First-principles data

## aluminium monosulfide [R3m, No. 160]
DD-r2SCANH results
calculated bandgap energy: 2.80 eV